DFT results

unsupported 8-cation-layer Hf0.5Zr0.5O2 (011) slab cleaved from the monoclinic P21/c phase, Hf and Zr in alternate planes, 2×1 cell, bare
functional: r²SCAN+rVV10
remark: the same calculation in HSE06 missed its lab check; the k-mesh can miss a band edge
ionization energy from the bulk VBM averaged over both surfaces: 6.31 eV

AlN (P63mc), As on Al's site at the prismatic stacking fault on (11-20), with a shift of 1/2[1-101], charge 0
functional: r²SCAN
remark: not checked against measurements
E_seg at the site nearest the fault plane, negative for binding: -0.975 eV

gas-phase dissociation Htriaz⁻ → (CH3)2CHNNNH + iPr⁻, parent molecule: 1,3-diisopropyltriazene
functional: ωB97M-V//ωB97X-D3(BJ)
remark: not checked against measurements; more diffuse functions might bind the anion more; the ion is at best metastable
D(0 K): 2.96 eV

gaseous methylaluminium (AlMe), Al atom (bonded to C), isolated molecule
functional: PBEsol ΔSCF on r²SCAN+rVV10 geometries
remark: its lab check passed, but lacked some of these elements
Al 2p3/2 BE shift from Al with 3 bonded Cl neighbors in AlCl3 vapor: -1.50 eV

(101)-oriented α-cristobalite SiO2 with a single-silanol surface concentration of 4.9 × 10¹⁴ cm⁻², C atom (in C7H19HfN2O; bonded to 3 H and N; 3.1 Å above the adsorbate-free surface's top heavy atom) of the adsorbed product of the step O-Hf(NEtMe)3* + MeOH → O-Hf(NEtMe)2(OMe)* + HNEtMe (earlier: Hf(NEtMe)4 binds at O-H and loses NEtMe as HNEtMe), coverage 0.61 per nm²
functional: r²SCAN on r²SCAN+rVV10 geometries
remark: the product may have lower forms
Bader charge on C in the ground state: 0.34 e
Bader charge on core-ionised C, counting the hole's positive charge: -0.76 e
gain in QTAIM electron population of the adsorbate due to the core hole (exaggerates the charge transfer): 0.09

gas-phase ion-pair formation e⁻ + HBr → Br⁻ + H⁺ + e⁻
functional: CCSD(T)//ωB97X-D3(BJ)
remark: not checked against measurements
thermochemical reaction threshold ΔE(0 K): 14.01 eV

an isolated pair of neutral He and Sn atoms, lowest electronic state found, classical scattering by the repulsive part of the potential, by centre-of-mass energy
functional: scalar-relativistic r²SCAN
remark: not checked against measurements
momentum-transport cross section for collisions at 100 eV: 1.78 Å²
momentum-transport cross section for collisions at 300 eV: 0.876 Å²
momentum-transport cross section for collisions at 1000 eV: 0.357 Å²
momentum-transport cross section for collisions at 3000 eV: 0.132 Å²

amorphous indium zinc oxide with an atomic In:Zn ratio of 1:5, Zn atom (neighbours O at 1.89, 1.92 and 1.96 Å; nearest metal Zn at 2.75 Å; 1.67 Å from the defect) at an O vacancy (charge +1; the missing O was bonded to 1 In and 3 Zn; nearest metals Zn at 1.3 Å, Zn at 1.7 Å, Zn at 2.3 Å, In at 2.6 Å and Zn at 3.3 Å)
functional: LAK on r²SCAN geometries
remark: not checked against measurements; a learned potential made the glass; it may ionize in a larger cell; the isotropic part lacks core polarization; this form is never the stable one in HSE06
isotropic ⁶⁷Zn hyperfine coupling constant: 191 MHz
principal value of A(⁶⁷Zn) with the smallest magnitude: 180 MHz
intermediate-magnitude principal value of the ⁶⁷Zn hyperfine tensor: 181 MHz
⁶⁷Zn HFC tensor principal value of greatest magnitude: 213 MHz

adsorbed Al(acac)(CH3)2 on molybdenum (321), acac: acetylacetonate
functional: rev-vdW-DF2
remark: this method missed its lab check; some starts fell apart, so it may be short-lived
energy of adsorption (negative = exothermic): -3.59 eV
formation energy relative to Al(s), CH4(g), H2O(g) and H2(g): 1.08 eV

freestanding ZrO2 membrane with (001) faces and 4 cation layers, derived from the polar oIII polymorph (Pca2_1), polar axis c, with 2 H2O taken up on each face and 1 × (H⁺ taken off on the positive face and H⁺ added on the negative face) per 27 Å² cell
functional: HSE06 on r²SCAN+rVV10 geometries
remark: not checked against measurements; sensitive to the arrangement of H; the k-mesh can miss a band edge
bulk-referenced electron affinity (positive polarization face): 1.36 eV
bulk-based EA of the negatively polarized surface: 0.89 eV

hydroxylated m-HfO2(-111) slab with 2.3 singly coordinated and 2.3 bridge-bonded OH groups per nm² of surface, Mo atom (in F5Mo; bonded to 5 F, and to 2 O of the surface) of the adsorbed product of the step O-H* + MoF6 → O-MoF5* + HF, coverage 0.76 per nm²
functional: HSE06 ΔSCF on r²SCAN+rVV10 geometries
remark: its lab check passed, but had no case like this; its calibration, in a metal, may not carry over; the product may have lower forms; less sure, as electrons probably drifted into a level that the hole pulls down; functionals disagree widely; less sure for a transition metal in a compound
binding energy Eb of the molybdenum 3d5/2 level with respect to the vacuum level of the surface without adsorbates (calibrated to one measured line): 240.07 eV

reaction WOF4* + H* → WOF3* + HF* on Si-terminated tetragonal WSi2(112)
functional: rev-vdW-DF2
remark: this method puts whole depositions too far uphill
reaction energy with each species adsorbed separately: -0.32 eV

neutral Sr atom interacting with a neutral Sb atom in vacuum, lowest electronic state found, head-on collision, by centre-of-mass energy
functional: scalar-relativistic ωB97M-V
remark: not checked against measurements
internuclear separation at closest approach for E = 1000 eV: 0.696 Å
internuclear separation at closest approach for E = 3000 eV: 0.489 Å

aqueous cleavage of the Si-N bond of SiF3-NHSiH3 (a cluster model of silicon nitride) by acetic acid, 3 further explicit waters, etchant at 1 mol/L, associative path
functional: r²SCAN-D4/SMD//B3LYP-D4
remark: this method missed its lab check; no saddle was found, so a constrained structure stands in for it; in ωB97M-V/SMD it lies below a neighboring minimum, so is no barrier from that side
Gibbs energy of activation Δ‡G for TS1 measured from the isolated reactants (formation of the Si-O bond, 25 °C): 17.6 kJ mol⁻¹

P-doped silica glass (PSG, atomic P/Si = 1/8, Si32P4O74 supercell), reaction Si-O + NH3 → Si-NH2 + H-O of one molecule with one Si-O bond, at one 1.62 Å bond picked as typical, with the attacked Si bonded to 4 O, and the leaving O to 2 Si at an angle of 131° to the bond, at the transition state
functional: r²SCAN+rVV10
remark: the glass is a bond-switching model
Bader charge on Si at the site of attack: 3.21 e
net atomic charge of the leaving O from Bader analysis: -1.53 e
Bader charge of the nitrogen from the molecule: -1.59 e
partial charge (Bader) on the transferred H: 0.56 e

amorphous InGaZnO4, In atom (bonded to 5 O; 3.84 Å from the defect) at an O vacancy holding one H (charge -1; as H on metal; the missing O was bonded to 1 In, 2 Ga and 1 Zn; nearest metals Zn at 1.8 Å, Ga at 2.2 Å, Ga at 2.4 Å, In at 2.5 Å and Ga at 2.9 Å)
functional: r²SCAN
remark: not checked against measurements; a learned potential made the glass; it may ionize in a larger cell; metals trap two of the electrons, and in HSE06 such forms are almost never as stable as charge +1; includes a lasting rearrangement of the glass; without the cell's charged background, about 0.2 eV higher per unit of positive charge; with the core hole its sign may differ
initial-state In 1s core-level binding energy shift relative to the In average in the defect-free film: -0.18 eV
change in the atom's initial-state In 1s binding energy on introducing the defect: 0.28 eV